At the DFT-LDA level, tetragonal rubidium nickel oxide Rb3NiO2 in P4_2/mnm (treated as non-magnetic) (remark: doubtful: it includes the strain energy of another functional's geometry) shows an energy with respect to the ferromagnetically initialized state of 164.0 meV per Ni atom. According to r2SCAN meta-GGA, rhombohedral indium nickel fluoride InNiF6 in R-3 (treated as non-magnetic) (remark: doubtful: it includes the strain energy of another functional's geometry) has an energy with respect to the ferromagnetically initialized state of 503.7 meV per Ni atom.